## pristine RuAl(110), surface Ru atom (bonded to H, 6 Al and 4 Ru; 0.1 Å above the adsorbate-free surface's top heavy atom) beside reacted AlHMe2 (split into C2H6Al (on Ru) and H (on Ru)), surface coverage 1.00 nm⁻²
RPBE ΔSCF on r²SCAN+rVV10 geometries results
remark: its lab check passed, but had no case like this; its calibration, in a metal, may not carry over; other products may be lower
core-level Ru 3d5/2 binding energy (from the Fermi level, calibrated to one measured line): 278.64 eV

## rhodium (Fm-3m), isolated 0.22 nm thick (111) slab, 1 ML, T = 300 K, I ∥ [1-21]
PBEsol on rescaled r²SCAN geometries results
remark: not checked against measurements
ballistic conductance per width: 9.47 G₀/nm
ballistic conductance per cross-sectional area: 3.36 ×10¹⁵ S/m²
ratio to the bulk's ballistic conductance per area: 1.45
ratio to the bulk's conductivity (at the same constant relaxation time): 1.51
share of the ballistic conductance in the majority spin channel: 31 %

## gaseous AuCl(N2), name: chloro(dinitrogen)gold
ωB97M-V//ωB97X-D3(BJ) results
remark: not checked against measurements
vertical ionization energy: 10.09 eV
adiabatic ionization energy: 10.06 eV
vertical electron affinity: 0.16 eV
adiabatic electron affinity (the anion is in loosely held pieces): 0.99 eV
anion vertical detachment energy (the anion is in loosely held pieces): 2.27 eV

## SiO2 (amorphous, dried, strained exposed Si, 1.4 free OH/nm²), reaction HfCp(NMe2)3 → Hf(C5H5)(NMe2)2* + NMe2* (opening one of the surface's Si-O bonds; HfCp(NMe2)3 = (cyclopentadienyl)tris(dimethylamido)hafnium), 1.45 nm² slab cell, gas phase at 10 Pa
transition-state theory on r²SCAN+rVV10 results
remark: this method missed its lab check on sticking probabilities; a lower path may exist; an unconfirmed saddle; one patch of a glass that a learned potential made; the adsorbed molecule has a nearly broken bond; the slab has a lower form; with estimated vibrations
log10 of the net rate per site in s⁻¹, ignoring competing reactions (150 °C): 1.9
log10 of the net rate per site in s⁻¹, ignoring competing reactions (250 °C): 4.0
log10 of the net rate per site in s⁻¹, ignoring competing reactions (350 °C): 4.0
log10 of the net rate per site in s⁻¹, ignoring competing reactions (450 °C): 4.0

## the aqueous conversion of [Zr(C3H2O4)2(H2O)4] (square antiprismatic, singlet, ligand bound by 4 carboxyl O) to [Zr(C3H2O4)(C3H3O4)(OH)(H2O)3] (pentagonal bipyramidal, singlet, ligand bound by 3 carboxyl O, protonated at carboxyl O), balanced by liquid water; ligand, in any protonation state: malonate
PBE0-D3(BJ)/SMD//B3LYP-D4 with no outer waters results
remark: not checked against measurements
standard Gibbs energy change at 25 °C: 4.7 kJ/mol

## the aqueous cleavage of the Si-N bond of Si(OH)2F-NHSiH3 (a cluster model of silicon nitride) by HF, 3 further explicit waters, etchant at 1 mol/L, associative path
ωB97M-V/SMD//B3LYP-D4 results
remark: this method missed its lab check; ωB97M-V's Si-N barriers are far below those from measured etch rates
Gibbs energy barrier at 25 °C (largest rise from the reactants or any minimum reached first): 40.9 kJ/mol
log10 of the Eyring rate per bond in s⁻¹ (25 °C, 1 mol/L of etchant): 5.6
log10 of the second-order Eyring rate constant per bond in L mol⁻¹ s⁻¹ (25 °C, dilute limit): 5.6

## gaseous AlMe2(iBu)⁻, doublet, anion of: isobutyldimethylaluminium
ωB97X-D3(BJ) results
remark: the ion is at best metastable
Hirshfeld charge on the Al atom: 0.07 e
Hirshfeld charge on each methyl ligand: -0.34 e
Hirshfeld charge on the isobutyl ligand: -0.37 e
Hirshfeld spin population on the Al atom: 0.75
Hirshfeld spin population on each methyl ligand: 0.08
Hirshfeld spin population on the isobutyl ligand: 0.08

## gaseous toluene, C atom (bonded to H and 2 C; the 3rd highest in binding energy of 3 such; one of 2 alike), isolated, in vacuum
r²SCAN+rVV10 results
bond length C-H: 1.08 Å
bond length C-C: 1.39 Å

## Si(100)-(2×1), with one H on each dimer atom, after replacing 0.8 H per nm² by F, reaction H(surface) + 1/2 F2(g) → F(surface) + 1/2 H2(g), 1.18 nm² cell
HSE06//r²SCAN+rVV10 results
remark: r2SCAN+rVV10 missed its lab check on metals
mean reaction energy (from zero up to this coverage): -3.74 eV

## an O vacancy near the interface of amorphous Al2O3 on amorphous InGa3Zn2O8, 5.2 Å into the amorphous Al2O3 from interface 1, at a site bonded to 4 Al, Fermi level at the VBM of amorphous InGa3Zn2O8, against O2 molecules
hybrid DFT (HSE06) results
remark: one site in one model; a lower structure may be missing; not checked against measurements
formation energy (charge +2): -0.81 eV

## Ni (Fm-3m), in shear on (001) along [100], other stresses relaxed
DFT (PBEsol) results
strain energy (at 1.4% shear strain): 1.0 meV/atom
strain energy (at 3.5% shear strain): 5.9 meV/atom
strain energy (at 7% shear strain): 22.4 meV/atom
strain energy (at 10.5% shear strain): 45.9 meV/atom
strain energy (at 12.2% shear strain): 58.8 meV/atom
strain energy (at 14% shear strain): 71.2 meV/atom

## amorphous InGaZnO_x (In/Ga/Zn molar ratio 2/3/1), O atom (bonded to 1 In, 1 Ga and 1 Zn; to 1 In, 2 Ga and 1 Zn without the defect; 3.85 Å from the defect) at interstitial H (charge -1; as a hydroxyl; nearest metals Ga at 2.5 Å, Ga at 2.6 Å, Ga at 2.6 Å, In at 2.9 Å and In at 2.9 Å)
DFT (r2SCAN) results
remark: such values missed their lab check; a learned potential made the glass; it may ionize in a larger cell; metals trap two of the electrons, and in HSE06 such forms are almost never as stable as charge +1; the sign means little, as η is near 1
quadrupole coupling C_Q of ¹⁷O: -5.07 MHz
field-gradient asymmetry η: 0.91

## Si2H6 on the clean rutile SnO2(110) surface, adsorbed as the whole molecule, 0.78 per square nanometre
HSE06-D3//r²SCAN+rVV10 results
remark: not checked against measurements; depends on the slab's thickness; at best metastable, as a reacted form is lower in r2SCAN+rVV10
adsorption energy (negative if bound): -1.10 eV

## germanium (100) surface, initially bare with p(2×2) buckled dimers, with 1.6 × 10¹⁴ F atoms/cm² adsorbed, removal of one surface atom as GeF(g), in-plane supercell area: 1.28 nm2
r²SCAN+rVV10 results
remark: not checked against measurements; an upper bound
removal energy (at the easiest site found, with any ligands taken from the surface): 4.34 eV

## AlH2Cl* dissociation to AlHCl* + H* on the IrAl(110) surface exposing both Al and Ir
rev-vdW-DF2 results
remark: this method missed its lab check; a bond is so stretched that an adsorbate may be little more than its pieces
activation barrier from the adsorbed reactant: 0.11 eV

## O vacancy in amorphous In–Ga–Zn–O with a cation ratio In:Ga:Zn of 3:1:2, EF at the CBM, referenced to ½O2
hybrid DFT (HSE06) results
remark: a learned potential made the glass; not checked against measurements
standard deviation over samples of the lowest formation energy plus long-range migration barrier (charge +2): 0.24 eV

## SiH2Cl adsorbed on Si-terminated CoSi2(111) precovered with 4.0 (Cp) per nm², periodic surface cell of 1.49 square nanometres
r²SCAN+rVV10//rev-vdW-DF2 results
remark: the same calculation in rev-vdW-DF2 missed its lab check on clean surfaces; the surface itself rearranges; the clean surface's cell may differ in width
change in adsorption energy from the clean surface (positive if weaker): 0.53 eV

## hydroxylated m-ZrO2(-111) with 4.5 bridging OH/nm², reaction O-H* + Ru(EtCp)2 → O-Ru(EtCp)* + EtCpH (Ru(EtCp)2 = bis(ethylcyclopentadienyl)ruthenium) at a full inhibitor layer of butylphosphonic acid (bound by BuPO3H2 + OH* → PC4H10O3* + H2O; 4.5 per nm²), 1.33 nm² slab cell, gas phase at 10 Pa
transition-state theory on rev-vdW-DF2//r²SCAN+rVV10 results
remark: not checked against measurements; from a constrained structure, not a true saddle; the reference layer relaxed to a lower form; with estimated vibrations
log10 of the rate constant of the reaction from the adsorbed state in s⁻¹ (250 °C): -83.5

## amorphous In-Ga-Zn oxide (In:Ga:Zn = 2:1:2), In atom (bonded to 5 O; 3.24 Å from the defect) at an O vacancy (charge 0; the missing O was bonded to 1 In, 1 Ga and 1 Zn; nearest metals Zn at 1.7 Å, In at 1.8 Å, Ga at 2.4 Å, Zn at 2.9 Å and In at 3.2 Å)
LAK on r²SCAN geometries results
remark: such values missed their lab check, which had only other elements; a learned potential made the glass; the sign means little, as η is near 1
quadrupole coupling C_Q of ¹¹⁵In: 155 MHz

## amorphous-phase InGaZnO4, O atom (bonded to 2 In and 2 Zn; 3.12 Å from the defect) at interstitial H (charge +1; as a hydroxyl; nearest metals Ga at 2.3 Å, Zn at 2.4 Å, Zn at 2.6 Å, In at 2.8 Å and In at 2.8 Å)
LAK on r²SCAN geometries results
remark: such values missed their lab check; a learned potential made the glass; includes a lasting rearrangement of the glass; the sign means little, as η is near 1
quadrupole coupling C_Q of ¹⁷O: 3.21 MHz

## β-Si3N4(0001) substrate with reactive-site densities of 6.0 NH2/nm² and 6.0 NH/nm², reaction N-H* + SiH(NMe2)3 → N-Si(NMe2)3* + H2 (first ligand exchange), 1.50 nm² simulation cell
RPBE//r²SCAN+rVV10 results
remark: r2SCAN+rVV10 missed its lab check on barriers
activation barrier (from the adsorbed state): 2.61 eV
transition-state energy (relative to the separated reactants): 3.06 eV
reverse barrier (from the adsorbed products): 1.33 eV

## gaseous MoOBr3, name: tribromooxomolybdenum
binary-encounter-Bethe (BEB) theory on Hartree-Fock orbitals with an ωB97M-V threshold results
remark: not checked against measurements; its ionization threshold is unsure; Hartree-Fock's electronic state may differ from DFT's
total electron-impact ionization cross section at 70 eV: 15.9 Å²
total electron-impact ionization cross section at 100 eV: 15.3 Å²
total electron-impact ionization cross section at 200 eV: 11.9 Å²
total electron-impact ionization cross section at 500 eV: 6.95 Å²
total electron-impact ionization cross section at 1000 eV: 4.20 Å²

## an isolated pair of neutral Ca atoms, lowest electronic state found, spin-unrestricted
scalar-relativistic r²SCAN results
expectation value of S² (1.1 Å apart): 2.01
expectation value of S² (1.2 Å apart): 2.02
expectation value of S² (1.3 Å apart): 2.02
expectation value of S² (1.4 Å apart): 2.02
expectation value of S² (1.5 Å apart): 2.02
expectation value of S² (1.6 Å apart): 2.01

## La-doped zinc-blende Al0.67Sc0.33N (4.17% of cations replaced), relaxed lattice parameters and positions (zero stress), one Al30Sc16La2N48 SQS, no configurational averaging
DFT (r2SCAN) results
remark: not checked against measurements
energy relative to the wurtzite phase: 119.8 meV per formula unit

## amorphous gallium-zinc oxide (1:2 Ga:Zn), O atom (bonded to 2 Ga and 1 Zn; 3.55 Å from the defect) at an O vacancy (charge +2; the missing O was bonded to 1 Ga and 2 Zn; nearest metals Zn at 2.5 Å, Zn at 2.5 Å, Ga at 2.9 Å, Ga at 3.1 Å and Ga at 3.4 Å)
DFT (r2SCAN) results
remark: not checked against measurements; a learned potential made the glass; includes a lasting rearrangement of the glass; without the cell's charged background, about 0.2 eV higher per unit of positive charge; with the core hole its sign may differ
initial-state O 1s binding-energy shift (relative to its element's mean in the defect-free film): 0.10 eV
initial-state O 1s binding-energy shift (relative to the same atom without the defect): -0.12 eV

## Sr5Ti4O13 member of the Ruddlesden-Popper homologous series, (001) film at +1% biaxial strain, space group Cmc21, the ideal Ruddlesden-Popper cell's axes a ≤ b, single domain at 0 K and fixed strain
DFT (PBEsol) results
remark: the same calculation in r2SCAN+rVV10 missed its lab check; functionals disagree on how polar it is; the cell is polar, so this may be a frozen ferroelectric's response; its symmetry isn't settled
mean static permittivity: 131
static permittivity normal to the film: 44.6
static permittivity along a: 174
static permittivity along b: 174
static permittivity along c: 44.6

## Mo(110) surface with a 1/2 ML (2×1) oxygen overlayer in threefold sites, intact adsorbed imidazole, surface coverage 0.89 nm⁻²
r²SCAN on r²SCAN+rVV10 geometries results
remark: at best metastable, as a reacted form is lower
work function with the adsorbate: 3.45 eV

## Nb(110) with 3.3 F per nm² on its terrace, etch step *NbOF2 + *F → NbOF3(g) (the Nb is an adatom, and takes F from the terrace), 1.23 nm² cell
rev-vdW-DF2//r²SCAN+rVV10 results
remark: not checked against measurements; its electronic state is in doubt
reaction energy (to the separated products): 3.22 eV
reaction energy (to the adsorbed products, before desorption): 0.32 eV
desorption energy of the gaseous product: 2.89 eV
reaction energy (to the adsorbed product in its lowest form found): 0.16 eV

## aluminum (Fm-3m), isolated 1.15 nm thick (111) slab, 5 atomic planes, ordered array of 7.3 Cl adatoms per nm² on the upper surface, at 300 K, current flow in the [10-1] direction
PBEsol on rescaled r²SCAN geometries results
remark: not checked against measurements; the adsorbed atoms are so close that they probably repel and overlap
ballistic conductance per width: 14.2 G₀/nm
ballistic conductance per cross-sectional area: 0.949 ×10¹⁵ S/m²
ratio to the bulk's ballistic conductance per area: 0.652
ratio to the bulk's conductivity (at the same constant relaxation time): 0.409
ratio to the clean film's ballistic conductance (along the same crystal direction): 0.691

## CH3CH(CH3)NCHCHNH* dissociation to CH3CH(CH3)NCHCHN* + H* on the NiSi(111) surface exposing both Ni and Si
optB88-vdW//rev-vdW-DF2 results
remark: the same calculation in rev-vdW-DF2 missed its lab check
energy of the transition state relative to the gas-phase reactant: -2.33 eV

## amorphous InGaZnO_x (In/Ga/Zn molar ratio 1/2/1), Ga atom (with a share of the trapped electrons; neighbours O at 1.85, 1.92 and 1.97 Å; nearest metal Zn at 2.44 Å; 1.44 Å from the defect) at an O vacancy holding one H (charge -1; as H on metal; the missing O was bonded to 3 Ga; nearest metals Ga at 1.4 Å, Zn at 2.0 Å, Ga at 2.3 Å, Zn at 3.0 Å and Ga at 3.2 Å)
r²SCAN ΔSCF results
remark: not checked against measurements; a learned potential made the glass; metals trap two of the electrons, and in HSE06 such forms are almost never as stable as charge +1; without the cell's charged background, about 0.2 eV higher per unit of positive charge
core-level Ga 2p binding-energy shift (relative to its element's mean in the defect-free film): -0.57 eV

## Gd-doped rocksalt Al0.75Sc0.25N with 4.17% of the cation sites substituted, relaxed lattice parameters and positions (zero stress), one Al34Sc12Gd2N48 SQS, no configurational averaging
r²SCAN+rVV10 results
effective coordination number of N: 5.7
mean bond length of N: 2.096 Å